{"compound": "clean monoclinic HfO₂(001) slab", "system": "surface Hf atom (bonded to 4 O, and to C of the adsorbate; 0.8 Å below the adsorbate-free surface's top heavy atom) beside intact adsorbed C2H4, surface coverage 0.95 nm⁻²", "method": "PBEsol ΔSCF on r2SCAN+rVV10 geometries", "remark": "its lab check passed, but had no case like this; the surface is metastable, as it has a lower form; a bond of the surface opens; less sure for a transition metal in a compound", "XPS chemical shift of Hf 4f7/2 from the substrate component [eV]": -0.25}